Li$_2$MgSnS$_4$ (I-4), temperature: 300, mass of: Mg, mass: 112.0 / Boltzmann equation in the hybrid HSE06, with Mg's mass set to 112 / proportion of lattice thermal conductivity due to interband phonon tunnelling at 300 K (Boltzmann transport, HSE06, modified mass for one element) 1.20 % / relative contribution of four-phonon processes to the scattering of heat-carrying modes at 300 K, from the HSE06 Boltzmann transport equation with the atomic mass of one element modified 9.6 % / phonon mean free path at 50% cumulative lattice thermal conductivity at 300 K (BTE, HSE06, one element's mass changed) 94.9 nm / lattice thermal conductivity along the a axis at 300 K from the Boltzmann transport equation using HSE06, with the mass of one element altered 6.53 W/m·K / HSE06 phonon thermal conductivity in the b direction at 300 K from Boltzmann transport theory with one element's mass artificially altered 6.53 W/m·K / c-axis lattice thermal conductivity κ$_l$ at T = 300 K from Boltzmann transport with the HSE06 hybrid functional and a modified mass for one element 9.31 W/m·K
ZnSiAsP (I2$_1$2$_1$2$_1$), temperature: 300, mass of: Si, mass: 72.6 / Boltzmann equation in the hybrid HSE06, with Si's mass set to 72.6 / proportion of lattice thermal conductivity due to interband phonon tunnelling at 300 K (Boltzmann transport, HSE06, modified mass for one element) 0.00 % / relative contribution of four-phonon processes to the scattering of heat-carrying modes at 300 K, from the HSE06 Boltzmann transport equation with the atomic mass of one element modified 7.0 % / phonon mean free path at 50% cumulative lattice thermal conductivity at 300 K (BTE, HSE06, one element's mass changed) 280.5 nm / lattice thermal conductivity along the a axis at 300 K from the Boltzmann transport equation using HSE06, with the mass of one element altered 21.90 W/m·K / HSE06 phonon thermal conductivity in the b direction at 300 K from Boltzmann transport theory with one element's mass artificially altered 22.30 W/m·K / c-axis lattice thermal conductivity κ$_l$ at T = 300 K from Boltzmann transport with the HSE06 hybrid functional and a modified mass for one element 22.67 W/m·K
chalcopyrite MgSiAs2 (I-42d), temperature: 300, mass of: Si, mass: 116.2 / Boltzmann equation in the hybrid HSE06, with Si's mass set to 116.2 / proportion of lattice thermal conductivity due to interband phonon tunnelling at 300 K (Boltzmann transport, HSE06, modified mass for one element) 0.86 % / relative contribution of four-phonon processes to the scattering of heat-carrying modes at 300 K, from the HSE06 Boltzmann transport equation with the atomic mass of one element modified 7.9 % / phonon mean free path at 50% cumulative lattice thermal conductivity at 300 K (BTE, HSE06, one element's mass changed) 151.8 nm / lattice thermal conductivity along the a axis at 300 K from the Boltzmann transport equation using HSE06, with the mass of one element altered 14.09 W/m·K / HSE06 phonon thermal conductivity in the b direction at 300 K from Boltzmann transport theory with one element's mass artificially altered 14.09 W/m·K / c-axis lattice thermal conductivity κ$_l$ at T = 300 K from Boltzmann transport with the HSE06 hybrid functional and a modified mass for one element 15.47 W/m·K
chalcopyrite BeSiAs$_2$, temperature: 300, mass of: Be, mass: 69.7 / Boltzmann equation in the hybrid HSE06, with Be's mass set to 69.7 / proportion of lattice thermal conductivity due to interband phonon tunnelling at 300 K (Boltzmann transport, HSE06, modified mass for one element) 0.00 % / relative contribution of four-phonon processes to the scattering of heat-carrying modes at 300 K, from the HSE06 Boltzmann transport equation with the atomic mass of one element modified 6.0 % / phonon mean free path at 50% cumulative lattice thermal conductivity at 300 K (BTE, HSE06, one element's mass changed) 241.2 nm / lattice thermal conductivity along the a axis at 300 K from the Boltzmann transport equation using HSE06, with the mass of one element altered 46.88 W/m·K / HSE06 phonon thermal conductivity in the b direction at 300 K from Boltzmann transport theory with one element's mass artificially altered 46.88 W/m·K / c-axis lattice thermal conductivity κ$_l$ at T = 300 K from Boltzmann transport with the HSE06 hybrid functional and a modified mass for one element 44.97 W/m·K
InAlSb2 (P-4m2), temperature: 300, mass of: In, mass: 69.7 / Boltzmann equation in the hybrid HSE06, with In's mass set to 69.7 / proportion of lattice thermal conductivity due to interband phonon tunnelling at 300 K (Boltzmann transport, HSE06, modified mass for one element) 0.09 % / relative contribution of four-phonon processes to the scattering of heat-carrying modes at 300 K, from the HSE06 Boltzmann transport equation with the atomic mass of one element modified 21.0 % / phonon mean free path at 50% cumulative lattice thermal conductivity at 300 K (BTE, HSE06, one element's mass changed) 650.9 nm / lattice thermal conductivity along the a axis at 300 K from the Boltzmann transport equation using HSE06, with the mass of one element altered 29.43 W/m·K / HSE06 phonon thermal conductivity in the b direction at 300 K from Boltzmann transport theory with one element's mass artificially altered 29.43 W/m·K / c-axis lattice thermal conductivity κ$_l$ at T = 300 K from Boltzmann transport with the HSE06 hybrid functional and a modified mass for one element 24.48 W/m·K
dolomite-type SrSn(BO$_3$)$_2$, temperature: 300, mass of: Sr, mass: 40.1 / Boltzmann equation in the hybrid HSE06, with Sr's mass set to 40.1 / proportion of lattice thermal conductivity due to interband phonon tunnelling at 300 K (Boltzmann transport, HSE06, modified mass for one element) 3.23 % / relative contribution of four-phonon processes to the scattering of heat-carrying modes at 300 K, from the HSE06 Boltzmann transport equation with the atomic mass of one element modified 6.5 % / phonon mean free path at 50% cumulative lattice thermal conductivity at 300 K (BTE, HSE06, one element's mass changed) 37.0 nm / lattice thermal conductivity along the a axis at 300 K from the Boltzmann transport equation using HSE06, with the mass of one element altered 9.92 W/m·K / HSE06 phonon thermal conductivity in the b direction at 300 K from Boltzmann transport theory with one element's mass artificially altered 9.92 W/m·K / c-axis lattice thermal conductivity κ$_l$ at T = 300 K from Boltzmann transport with the HSE06 hybrid functional and a modified mass for one element 5.16 W/m·K
β-lithium gallate, temperature: 300, mass of: Li, mass: 23.0 / Boltzmann equation in the hybrid HSE06, with Li's mass set to 23 / proportion of lattice thermal conductivity due to interband phonon tunnelling at 300 K (Boltzmann transport, HSE06, modified mass for one element) 2.31 % / relative contribution of four-phonon processes to the scattering of heat-carrying modes at 300 K, from the HSE06 Boltzmann transport equation with the atomic mass of one element modified 4.7 % / phonon mean free path at 50% cumulative lattice thermal conductivity at 300 K (BTE, HSE06, one element's mass changed) 66.4 nm / lattice thermal conductivity along the a axis at 300 K from the Boltzmann transport equation using HSE06, with the mass of one element altered 14.50 W/m·K / HSE06 phonon thermal conductivity in the b direction at 300 K from Boltzmann transport theory with one element's mass artificially altered 13.21 W/m·K / c-axis lattice thermal conductivity κ$_l$ at T = 300 K from Boltzmann transport with the HSE06 hybrid functional and a modified mass for one element 15.70 W/m·K